Calculated properties

Y5Ge2Sb2 [Cmce]
functional: r²SCAN+rVV10
modulus of rigidity: 38 GPa
modulus of elasticity in tension: 97 GPa

Ag2Mo2O7 [P-1]
functional: r2SCAN
modulus of rigidity: 18 GPa
modulus of elasticity in tension: 49 GPa